formula  symmetry  method  result
hexagonal Al3 Co1 Si2 Th3  P-62m, hexagonal  r²SCAN  calculated band gap 0.00 eV
trigonal Al1 Bi1 O6 W1  P312, trigonal  HSE  calculated least direct gap 3.24 eV; density 7.78 g/cm³; energy above competing phases 35 meV/atom
tetragonal Ba1 S9 Zn8  P-4m2, tetragonal  r²SCAN  magnetic moment 0.00 μB per atom
triclinic Cl1 F3 Hf1  P-1, triclinic  rev-vdW-DF2  formation energy -3.36 eV per atom